HSEsol run on GaSr2SiN (space group P21/m) finished: theoretical band gap = 0.56 eV
DFT (LDA) run on Au2Cu2AgNi3 (space group R3m) finished: density of states within about 0.2 eV of the Fermi level = 0.830 states/eV per atom
DFT-r2SCAN run on InAg7 (space group Fmmm) finished: formation energy = -0.03 eV/atom
rev-vdW-DF2 run on Ta2Te8ICl (space group C2) finished: theoretical band gap = 0.30 eV
DFT-PBEsol run on Fe2Zr2Ta3 (space group C2/m) finished: volume = 17.0 Å³/atom
r2SCAN+rVV10 run on Ni2Sc7Te2 (space group Imm2), under uniaxial strain of +3% in the [100] direction, other dimensions fixed finished: density of states within about 0.4 eV of the Fermi level = 0.867 states/eV per atom, energy relative to the unstrained cell = 7.755 meV/atom, uniaxial stress, positive in tension = 3.679 GPa
DFT-PBEsol run on Zn3Mg3Ni4Sr2 (space group P2/m) finished: volume = 17.9 Å³/atom
DFT-r2SCAN run on Nb2RuAl3 (space group P63/mmc) finished: density of states within about 0.4 eV of the Fermi level = 0.624 states/eV per atom, shear modulus (Hill average) = 99.80 GPa, Young's modulus (Hill average) = 252.4 GPa, elastic constant C11 = 299.7 GPa, elastic constant C12 = 102.4 GPa, elastic constant C13 = 128.7 GPa
DFT-r2SCAN run on Hg3MgSe2Te2 (space group Cmm2), in the unit cell of MgCd3Se2Te2 finished: mean distance to the nearest neighbour = 2.673 Å, mean distance from the Hg site to its 4 nearest neighbours = 2.757 Å
PBEsol+SOC run on Cr4SnS8 (space group F-43m), spins parallel finished: largest spin moment on one atom = 2.776 μB, largest orbital moment on one atom, in size = 0.022 μB
DFT-r2SCAN run on ZrSi4C5 (space group R3m) finished: density = 3.812 g/cm³, mean distance to the nearest neighbour = 1.915 Å, lattice constant a = 3.170 Å, lattice constant c = 39.59 Å, mean distance from the Zr site to its 4 nearest neighbours = 2.121 Å
HSE06@PBE run on Sn3GeO8 (space group Pmmm), +0.5% biaxial strain in the (010) plane finished: theoretical band gap = 2.51 eV
optPBE-vdW run on AlTi2C MAX phase (space group P63/mmc), (10-10)-plane biaxial strain: +4.5% finished: volume = 15.1 Å³/atom
DFT-r2SCAN run on Co2FeGe (space group P4/mmm), (001)-plane biaxial strain: -0.8% finished: density of states within about 0.2 eV of the Fermi level = 0.302 states/eV per atom, mean Fermi velocity = 5.432 10⁵ m/s, spin polarisation near the Fermi level = 12.54 %, largest spin moment on one atom = 3.013 μB
DFT-PBEsol run on Pb4HgSe5 (space group R-3m) finished: volume = 27.2 Å³/atom
PET-OMat-S (machine-learned potential) run on Co3NiCu2 (space group P4mm) (remark: without LO-TO splitting) finished: highest zone-center phonon = 267 cm-1
DFT-PBEsol run on Ca2GeF8 (space group C2/m) finished: volume = 12.9 Å³/atom
DFT-HSE06 run on AlIn4As3Sb2 (space group Imm2) finished: volume = 29.8 Å³/atom
GW (G0W0 from PBE) run on TiC (space group P-6m2), in the unit cell of WC finished: density of states within about 0.2 eV of the Fermi level = 0.194 states/eV per atom, mean Fermi velocity = 3.436 10⁵ m/s
HSEsol run on Os6BSi2 (space group P-62m), in the unit cell of Fe6BSi2 finished: theoretical band gap = 0.00 eV
r2SCAN+D3(BJ) run on YCuP2Te6 (space group P-31c) finished: density = 5.370 g/cm³, mean distance to the nearest neighbour = 2.516 Å, lattice constant a = 7.008 Å, lattice constant c = 14.25 Å, mean distance from the Te site to its first shell of neighbours = 2.449 Å
PET-OMat-S (machine-learned potential) run on NiScO3 (space group Pnma) finished: lowest optical phonon at the zone centre (negative if imaginary) = 78.96 cm⁻¹
optB88-vdW run on Al4Pt2Ir (space group C2/m) finished: density of states within about 0.2 eV of the Fermi level = 0.338 states/eV per atom
BLYP run on MgV2O4 (space group I41/amd), at 2.5 GPa finished: theoretical band gap = 0.00 eV